Simulation summary

PdScMg2(110) slab (F-43m, cubic), 9.4 Å film by DFT (r2SCAN) → workfunction 3.53 eV
In2S3 (Pbam, orthorhombic), 2D sheet, 1 layer by HISS → calculated bandgap energy 3.33 eV [measured: bulk In2S3 (β, I41/amd): band gap = 2.0 eV]
ordered Sr0.75Ca0.25Se (Pm-3m, cubic), Ag-on-Sr substitution, 1 in 12 by DFT-LDA → calculated largest E_g near the Fermi energy 1.792 eV, calculated energy gap between occupied and unoccupied states 0.000 eV
La6Pd9Au3Si2Sb10 (C222), close pair by DFT (r2SCAN) (remark: doubtful) → pair binding energy (negative = bound) -0.338 eV
Bi2SSe2 (R3m, rhombohedral), 2D sheet, 3 layers by r2SCAN+rVV10 → cleavage energy 0.31 J/m²
BiNaF6 (R-3, rhombohedral) by hybrid DFT (HSE06) (remark: doubtful) → calculated largest E_g near the Fermi energy 5.370 eV
MnMgF4(110) slab (C2/c, monoclinic), 9.2 Å film by hybrid DFT (HSE06) → magnetic moment 0.83 μB/atom
Sn2Sc6Si(10-10) slab (P-62m, hexagonal), 19.9 Å film by DFT (PBEsol) → workfunction 3.69 eV
Ga7P6As (Cm, monoclinic), S-on-P substitution (site 4 of 6), 1 in 12 by r2SCAN+rVV10+SOC (remark: doubtful: it includes the strain energy of another functional's geometry) → energy of substitution 0.64 eV
IrO2 (Pa-3, cubic), N-on-O substitution, 1 in 16 by DFT-LDA → DOS near E_F (about ±0.4 eV) 0.558 states/eV per atom
AlGa2P3 (Pm, monoclinic) by hybrid DFT (HSE06) → calculated largest E_g near the Fermi energy 2.270 eV, calculated energy gap between occupied and unoccupied states 2.270 eV
Nb3Au2 (I4/mmm), Lu substituting for Nb (next to 5 Au and 9 Nb), 1 in 15 by DFT (r2SCAN) → energy of substitution -0.31 eV
AuZr8 (I4/mmm, tetragonal) by r2SCAN+SOC → heat of formation -0.09 eV atom⁻¹
ZrTiTe4 (C2/m), sheet, 1 layer by DFT-LDA (remark: doubtful) → DOS near E_F (about ±0.2 eV) 0.356 states/eV per atom
SrIn8 (I4/mmm), (100) surface, 4.9 Å film by DFT (r2SCAN) (remark: doubtful) → DOS near E_F (about ±0.2 eV) 0.815 states/eV per atom
ZnMg2SSe2(100) slab (Cmc21, orthorhombic), 6.2 Å film by HISS+SOC (remark: doubtful: it includes the strain energy of another functional's geometry) → specific surface energy 0.56 J/m²